Computed values

1. fluorinated α-Al2O3 (0001) surface with an F coverage of 15.3 nm⁻², reaction AlH2* + F* + H2(g) → AlH3* + HF(g) at a top Al atom (originally bonded to 3 O and 3 F), 1.37 nm² surface cell: rev-vdW-DF2//r2SCAN+rVV10 (remark: not checked against measurements) reaction energy of ligand uptake 2.01 eV
2. silicon, (Ge_Si + Fe_i) complex, charge +1, spin 3/2, about Cs symmetry, nucleus: Ge with 4 Si at 2.39 to 2.43 Å and 1 Fe at 2.83 Å, part of the defect, 2.83 Å from the atom with the most spin: DD-PBE0 on HSE06 geometries Voronoi atomic spin population ρ -0.011 electrons
3. ruthenium aluminide in Pm-3m, unsupported Ø 1.56 nm nanowire with [111] axial orientation, made, 74-atom Al37Ru37 repeat unit: r²SCAN (remark: magnetic here, unlike the bulk, perhaps spuriously; functionals differ widely on its moments) highest atom-resolved magnetic moment 0.83 μ_B, lowest site magnetic moment (largest moment taken as positive) -0.10 μ_B, signed sum of atomic magnetic moments in the 74-atom cell 9.99 μ_B
4. amorphous In-Ga-Zn oxide (In:Ga:Zn = 2:1:1), In atom (bonded to 6 O; 3.88 Å from the defect) at an O vacancy holding one H (charge -1; as H on metal; the missing O was bonded to 3 In and 1 Zn; nearest metals Zn at 1.8 Å, In at 2.2 Å, In at 2.7 Å, In at 2.8 Å and In at 3.4 Å): r²SCAN (remark: not checked against measurements; a learned potential made the glass; it may ionize in a larger cell; metals trap two of the electrons, and in HSE06 such forms are almost never as stable as charge +1; without the cell's charged background, about 0.2 eV higher per unit of positive charge; with the core hole its sign may differ) In 1s binding energy shift without final-state effects, relative to the In average in the defect-free film 0.33 eV, defect-induced initial-state shift in the In 1s binding energy of the same atom 0.11 eV
5. Heusler LuPd2In in Fm-3m, r2SCAN structure: HSE06 + Boltzmann transport with a constant mean free path (remark: not checked against measurements) Δρ_⊥/ρ_0 (orbital, averaged over three axes, Bλ = 100 T·nm) 1.1 %, Δρ_⊥/ρ_0 (orbital, averaged over three axes, Bλ = 1000 T·nm) 30 %, orbital Δρ/ρ (B ∥ I, three-axis average, Bℓ = 100 T nm) 0.37 %, orbital Δρ/ρ (B ∥ I, three-axis average, Bℓ = 1000 T nm) 10 %
6. the reaction CH3C(CH2)O* → CH2C(CH2)O* + H* on Ru(10-15): r2SCAN+rVV10//rev-vdW-DF2 (remark: the same calculation in rev-vdW-DF2 missed its lab check) E_TS − E_IS, with the adsorbed reactant as initial state 0.39 eV
7. Si-substituted Pca2₁ ZrO2, 6.25% of cation sites, Zr30Si2O64 SQS (one configuration), (111) film, in-plane strain -2% biaxial, single domain, long axis labelled 1, polarization axis labelled 3 with its sense taken from the fluorite parent: r²SCAN (remark: not checked against measurements; the polar phase is strongly distorted) elastic constant C11 301 GPa, elastic constant C22 376 GPa, elastic constant C33 386 GPa, elastic constant C23 136 GPa, elastic constant C13 105 GPa, elastic constant C12 123 GPa
8. polar orthorhombic (Pca21) ZrO2 with Te on 12.5% of the cation sites, stress-free, one quasi-random Zr28Te4O64 cell: r²SCAN ε_r^S (static, mean) 30.3, long-axis (a) static dielectric constant, strain-clamped 32.1, constant-strain static dielectric constant, b-axis component 31.0, ε_cc(0) at fixed strain, c being the polar axis 27.9
9. O on N's site in a stack of amorphous SiO2 between TaN(001) electrodes with 4.0 more O per nm², 3.5 Å inside the electrode from interface 2, at a site bonded to 6 Ta, 8.0×10¹³ per cm²: r²SCAN (remark: one site in one model; the defect moves or rebonds away from this site; only its sign was checked against measurements) ΔΦ_B,n (> 0 when the effective work function increases) -0.02 eV
10. IGZO in P2/m, point defect Al_Zn, +1 charge state, Ga and Zn arranged in ordered rows: r²SCAN (remark: such values missed their lab check, which had only other elements) Ga 2p BE(defective) − BE(pristine), initial state only, 4-atom mean for the lower-valued of 2 kinds of site at 3.3 Å from the defect centre 0.41 eV, Ga 2p BE(defective) − BE(pristine), initial state only, 2-atom mean for the higher-valued of 2 kinds of site at 3.3 Å from the defect centre 0.53 eV, Zn 2p BE(defective) − BE(pristine), initial state only, 2-atom mean for the lower-valued of 2 kinds of site at 3.3 Å from the defect centre 0.35 eV, Zn 2p BE(defective) − BE(pristine), initial state only, single atom, higher-valued of 2 kinds of site at 3.3 Å from the defect centre 0.47 eV, initial-state shift in In 3d core-electron binding energy (ΔCEBE) from its perfect-crystal value, for a single atom 3.5 Å from the defect center 0.30 eV
11. the gas-phase dissociative electron attachment e⁻ + ClF3 → ClF2 + F⁻: PBE0-D3(BJ)//ωB97X-D3(BJ) (remark: not checked against measurements) reaction threshold energy from thermochemistry at 0 K -1.33 eV
12. Ir(111), with a quarter layer of O in fcc hollows (2×2), reaction Pt(MeCp)Me3 → C9H15Pt* + H* (dissociative adsorption), 1.02 nm² surface cell: transition-state theory on rev-vdW-DF2//r2SCAN+rVV10 (remark: r2SCAN+rVV10 missed its lab check on barriers) lg(k/s⁻¹), adsorbed state → TS, at 100 °C 1.1, lg(k/s⁻¹), adsorbed state → TS, at 200 °C 3.6, lg(k/s⁻¹), adsorbed state → TS, at 300 °C 5.2, lg(k/s⁻¹), adsorbed state → TS, at 400 °C 6.3
13. WO(N(CH3)2) adsorbed on the W (110) facet: rev-vdW-DF2 (remark: this method missed its lab check) E_form (ref. W(s), CH4(g), NH3(g), H2O(g), H2(g)) -0.36 eV
14. amorphous multicomponent oxide with In, Ga and Zn cations in a mole ratio of 1:1:4, O atom (neighbours Zn at 1.89 Å (which has 4 O), Zn at 1.92 Å (4 O), Zn at 1.94 Å (4 O); 2.44 Å from the defect) at interstitial H (charge -1; as H on metal; nearest metals Zn at 1.7 Å, Zn at 1.8 Å, Zn at 2.4 Å, Zn at 2.6 Å and Zn at 2.6 Å): LAK ΔSCF on r2SCAN geometries (remark: not checked against measurements; a learned potential made the glass; usually not the lowest form at this charge; without the cell's charged background, about 0.2 eV higher per unit of positive charge) XPS chemical shift ΔE_b of the O 1s level relative to its mean in the defect-free film -0.73 eV
15. antiperovskite Ti3InC in Pm-3m: r2SCAN + Boltzmann transport with electron-phonon scattering (remark: this method missed its lab check) phonon contribution to the electrical resistivity at 295 K 43.1 μΩ·cm, EMFP at 295 K (ρλ product / phonon-limited resistivity) 3.85 nm
16. amorphous In-Ga-Zn oxide (In:Ga:Zn = 2:1:3), In atom (bonded to 5 O; 3.08 Å from the defect) (the lower in coupling of 2 such) at an O vacancy holding one H (charge -1; as H on metal; the missing O was bonded to 1 In, 2 Ga and 1 Zn; nearest metals Ga at 1.3 Å, In at 1.7 Å, Zn at 2.7 Å, Ga at 3.1 Å and Zn at 3.3 Å): LAK on r2SCAN geometries (remark: such values missed their lab check, which had only other elements; a learned potential made the glass; metals trap two of the electrons, and in HSE06 such forms are almost never as stable as charge +1) ¹¹⁵In C_Q -257 MHz
17. gaseous BCl2(NSi2H6), name: dichloro(disilylamino)borane: CCSD(T)//ωB97X-D3(BJ) (remark: not checked against measurements) first adiabatic ionization energy 9.82 eV
18. Mo(N(CH3)2)3(NH) adsorbed on Mo/N-terminated β-Mo2N(001): rev-vdW-DF2 (remark: this method missed its lab check) formation energy w.r.t. Mo(s) + CH4(g) + NH3(g) + H2(g) 2.20 eV
19. perovskite SrTiO3 with 1 Y for Ti and 1 F for O in 8 formula units, lowest arrangement found, stress-free, space group P1, pseudocubic axes a ≤ b ≤ c: LDA (remark: not checked against measurements) length of lattice vector a 3.899 Å, lattice constant b 3.902 Å, lattice parameter c 3.916 Å, volume per f.u. 59.60 Å3, avg. ∠M–X–M (X = anion linking MX₆ octahedra) 163.2 deg, max(abs(α − 90°), abs(β − 90°), abs(γ − 90°)) 0.3 deg
20. clean (110) facet of Mo, reaction HfCl4 → HfCl3* + Cl* at a full inhibitor layer of butanal (bound by butanal → C4H7O* + ½ H2; 5.9 per nm²), 1.54 nm² supercell: r2SCAN+rVV10 (remark: not checked against measurements; includes a rearrangement of the surface; the top may be a constrained point on the way into the layer) energy of the transition state with respect to the separated reactants 0.22 eV, transition-state energy difference between the inhibited and uninhibited surfaces (inhibited − uninhibited, each at its best site) 3.40 eV
21. amorphous TiO2 surface with an OH density of 4.1 nm⁻², reaction O-H* + Ru(EtCp)2 → O-Ru(EtCp)* + EtCpH (Ru(EtCp)2 = bis(ethylcyclopentadienyl)ruthenium) at a full inhibitor layer of 3-hexyne (bound by hexyne + H* → C6H11*; 2.7 per nm²), lateral cell area 1.46 nm², under 10 Pa of gas: transition-state theory on optB88-vdW//r2SCAN+rVV10 (remark: not checked against measurements; an unconfirmed saddle; one patch of a glass that a learned potential made; the separated products may be too high; with estimated vibrations) lg(r_net / s⁻¹) per site, competing pathways excluded, T = 150 °C -29.4, lg(r_net / s⁻¹) per site, competing pathways excluded, T = 250 °C -24.1, lg(r_net / s⁻¹) per site, competing pathways excluded, T = 350 °C -20.5
22. pair of identically oriented H-MoTe2 monolayers gliding over each other from AbA BcB to AbA CaC stacking, +4% equibiaxial strain, bottom-up stacking notation, uppercase anions: optB86b-vdW (remark: the same calculation in r2SCAN+rVV10 missed its lab check; sensitive to the choice of valence shells) width of a shear domain wall in the Frenkel–Kontorova model 2.70 nm
23. 3R-MoS2 in R3m, interstitial Ta, in the growth that favours it most, with chemical potentials relative to the elements of -0.97 eV for Ta: r2SCAN+rVV10 with HSE06 band edges (remark: a lower state may be missing; an unsure finite-size correction; not checked against measurements) ΔE_f(q = +4) with the Fermi energy at the VBM 2.73 eV, ΔE_f(q = +3) with the Fermi energy at the VBM 1.89 eV
24. indium(III) arsenide, point defect Be_In, defects of charge -1, ignoring scattering from mobile carriers: PBEsol (partly with r2SCAN force constants) + T-matrix and Boltzmann transport (remark: the same calculation in r2SCAN missed its lab check on dopants that give free carriers; the defect's scattering is probably a little low; the host's gap nearly or wholly closes in this functional) lattice contribution to the thermal conductivity at 300 K with 1 × 10¹⁷ defects per cm³ 20.8 W/mK, 300 K lattice thermal conductivity at a defect density of 1E18 cm-3 20.7 W/mK, lattice thermal conductivity κ_l (300 K, 1e19 defects/cm³) 19.6 W/mK, lattice heat conductivity for 1 × 10²⁰ defects per cubic centimetre at 300 K 14.5 W/mK, phonon thermal conductivity at 300 K and a defect density of 1 × 10²¹ cm⁻³ 6.68 W/mK
25. HfZrO4 in Pc, Ge on Hf's site, polar orthorhombic phase, Hf and Zr in alternate (001) planes, charge 0, atom: O with 1 Hf at 2.01 Å and 2 Zr at 2.01 to 2.13 Å, 2.8 Å from the defect: HSE06 ΔSCF on r2SCAN geometries (remark: such values missed their lab check) O 1s BE shift referenced to the same crystallographic site in the pristine host -0.61 eV, O 1s BE shift referenced to the mean over O sites in the pristine host -0.37 eV
26. B2 LuAu in Pm-3m, after r2SCAN structural relaxation: r2SCAN+SOC + Boltzmann transport with a constant mean free path (remark: the same calculation in r2SCAN missed its lab check) apparent carrier concentration from the magnitude of the mean Hall coefficient at 295 K 9.72 ×10²² cm⁻³, ratio of Hall mobility to mean free path (in nm) at 295 K 0.569 cm2/V·s
27. amorphous multicomponent oxide with In, Ga and Zn cations in a mole ratio of 3:1:1, O atom (bonded to 2 In, 1 Ga and 1 Zn; 3.46 Å from the defect) at an O vacancy (charge 0; the missing O was bonded to 2 In and 2 Zn; nearest metals In at 1.7 Å, Zn at 2.1 Å, In at 2.2 Å, Zn at 2.6 Å and Ga at 3.2 Å): r²SCAN (remark: not checked against measurements; a learned potential made the glass; with the core hole its sign may differ) O 1s binding energy shift without final-state effects, relative to the O average in the defect-free film 0.33 eV, defect-induced initial-state shift in the O 1s binding energy of the same atom 0.13 eV
28. gas-phase dissociative electron attachment e⁻ + InMe2(CH2tBu) → InMe(CH2tBu)⁻ + CH3: PBE0-D3(BJ)//ωB97X-D3(BJ) (remark: not checked against measurements) reaction threshold energy from thermochemistry at 0 K 1.35 eV
29. rhodium aluminide in Pm-3m, isolated 0.42 nm thick (110) slab, 2 ML thick: RPBE on rescaled r2SCAN geometries (remark: this method missed its lab check on elements' work functions) workfunction ϕ 4.63 eV
30. charge-compensated Li-doped tetragonal ZrO2 (P42/nmc) with Li on 6.25% of cation sites and vacancies on 4.69% of O sites, relaxed lattice parameters and positions (zero stress), one Zr30Li2O61 SQS, no configurational averaging: r2SCAN+rVV10 (remark: not checked against measurements) K_VRH 128 GPa, G_VRH 43 GPa
31. HfSiO4 in I41/amd, B on Si's site, charge +1, spin 1, about C2v symmetry, nucleus: O with 1 Si at 1.63 Å and 2 Hf at 2.07 to 2.39 Å, 2.82 Å from the atom with the most spin, mean of 2 alike: r2SCAN on HSE06 geometries (remark: a lower, rearranged state exists) Voronoi atomic spin population ρ 0.050 electrons
32. Ga–N bond cleavage in Ga(OH)2(H2O)-NHGa(OH)2(H2O) (a cluster model of GaN) by HF together with H3O⁺ in aqueous solution, 3 additional explicit water molecules, 1 M preassociated etchant, incoming ligand binds to the metal first: LC-ωPBE-D3(BJ)/SMD//B3LYP-D4 (remark: this method missed its lab check; includes the metal's uptake of water; the metal may hold too few waters; forms with a further bridge, which can be much lower, were left out) Gibbs free energy of the reactant complex relative to the separated reactants at 25 °C -36.2 kJ mol⁻¹, activation free energy from the separated reactants to the first transition state (Ga–F bond formation) at 25 °C -7.8 kJ mol⁻¹, ΔG of the intermediate vs. separated reactants (bond intact, new ligand other than H2O on the metal, 25 °C) -54.0 kJ mol⁻¹, ΔG_TS2 relative to the free reactants (Ga-N breaking, T = 25 °C) 22.6 kJ mol⁻¹, Gibbs free energy change from the separated reactants to the product complex at 25 °C -71.5 kJ mol⁻¹